crystal, symmetry, case, functional, result
In2CdSiO6, "R3, rhombohedral", -, GW (G0W0@r2SCAN), computed band gap 2.80 eV
Hg2ZrSb, "I-4m2, tetragonal", (001) plane strained biaxially by -1.6%, DFT-PBEsol, "density of states within about 0.2 eV of the Fermi level 0.464 states/eV per atom; mean Fermi velocity 4.711 10⁵ m/s; energy relative to the unstrained cell 5.968 meV/atom; mean in-plane stress, positive in tension -2.918 GPa"